Calculated properties

1. CHC(CF3)O(ads) → CC(CF3)O(ads) + H(ads) on the Ru(0001) surface: harmonic transition-state theory on r2SCAN+rVV10//rev-vdW-DF2 (remark: the same calculation in rev-vdW-DF2 missed its lab check on barriers) log10 of the forward rate constant in s⁻¹ (200 °C) 9.2, log10 of the forward rate constant in s⁻¹ (300 °C) 9.9, log10 of the forward rate constant in s⁻¹ (400 °C) 10.4, log10 of the backward rate constant in s⁻¹ (300 °C, per site at unit coverages) 7.3
2. CH3O(ads) → CH3(ads) + O(ads) on the Mo(110) surface: harmonic transition-state theory on r2SCAN+rVV10//rev-vdW-DF2 (remark: the same calculation in rev-vdW-DF2 missed its lab check on barriers; a stray imaginary mode, so a lower structure may lie near) log10 of the forward rate constant in s⁻¹ (200 °C) 0.6, log10 of the forward rate constant in s⁻¹ (300 °C) 3.0, log10 of the forward rate constant in s⁻¹ (400 °C) 4.7, log10 of the backward rate constant in s⁻¹ (300 °C, per site at unit coverages) -12.2